First-principles data

[r2SCAN+rVV10] bare Ru(0001), reaction Hf(NMe2)4 → C8H23HfN4* + H* (by C-H scission; Hf(NMe2)4 = tetrakis(dimethylamido)hafnium) at a full inhibitor layer of (diethylamino)trimethylsilane (bound by SiMe3(NEt2) → SiC7H18N* + ½ H2; 1.9 per nm²), less one molecule per cell,, 1.57 nm² cell (remark: an unconfirmed saddle): d(C–H) of the reacting pair at the TS = 1.52 Å, d(H–Ru) of the reacting pair at the TS = 1.65 Å, d(C–Ru) of the reacting pair at the TS = 2.29 Å
[r2SCAN+rVV10] pristine W(110), reaction Hf(OiPr)4 → C12H27HfO4* + H* (by C-H scission; Hf(OiPr)4 = tetraisopropoxohafnium) at a full inhibitor layer of butanethiol (bound by BuSH → C4H9S* + ½ H2; 6.1 per nm²), less one molecule per cell,, 1.48 nm² supercell (remark: the reference layer relaxed to a lower form): d(C–H) of the reacting pair at the TS = 1.64 Å, d(H–W) of the reacting pair at the TS = 1.84 Å, d(C–W) of the reacting pair at the TS = 2.60 Å
[r2SCAN+rVV10] bare Cu(111), reaction HfCp(NMe2)3 → C11H22HfN3* + H* (by C-H scission; HfCp(NMe2)3 = (cyclopentadienyl)tris(dimethylamido)hafnium) at a full inhibitor layer of (dimethylamino)dimethyl(octyl)silane (bound by SiMe2(nOct)(NMe2) → SiC12H28N* + ½ H2; 1.3 per nm²), less one molecule per cell,, 1.48 nm² cell: d(C–H) of the reacting pair at the TS = 1.84 Å, d(H–Cu) of the reacting pair at the TS = 1.87 Å, d(C–Cu) of the reacting pair at the TS = 3.43 Å